First-principles data

RPBE//r2SCAN+rVV10 run on β-Si3N4(0001) slab covered with 6.0 Cl/nm² and 6.0 NH/nm², etch step (*N)2SiCl2 + HF(g) → (*N)SiCl2F + *NH (HF breaking the Si-N back bond; once the site has reacted with 1 HCl; the site also has a dative bond to *NH2), 1.50 nm² supercell (remark: not checked against measurements; other bonds change too) finished: reaction energy (from the separated reactants to the product, at the best site found) = -2.28 eV
r2SCAN on r2SCAN+rVV10 geometries run on HfO2(-111) (monoclinic, hydroxylated, 2.3 terminal OH + 2.3 bridging OH + 2.3 H2O per nm²), surface Hf atom (bonded to 6 O, and to N of the adsorbate; 2.0 Å below the adsorbate-free surface's top heavy atom) beside intact adsorbed aniline, θ = 0.76 nm⁻² finished: Bader charge of Hf (ground state) = 2.65 e, Bader charge of Hf (with the core hole, counting its charge) = 2.78 e
r2SCAN molecular dynamics run on initially bare TiN(100) with 2.8 O_N substitutions per nm², recoil ejection of TiO2 from the surface, one trajectory at a recoil energy of 16.18 eV, collective outward-normal kick to TiO2 including bridging ligands, 3 Ti-N and 8 O-Ti surface bonds, Ti 0.22 Å below the highest atom, 0.71 nm² cell, 0 K finished: gain in potential energy (at 90.34 fs) = 10.94 eV, gain in potential energy (at 116.22 fs) = 12.92 eV, gain in potential energy (at 145.8 fs) = 11.03 eV, gain in potential energy (at 181.32 fs) = 10.55 eV
r2SCAN+rVV10 run on ruthenium on the boron site in freestanding monolayer h-BN (remark: depends on the cell's size; not checked against measurements) finished: formation energy when neutral (from hcp Ru and α-B) = 7.87 eV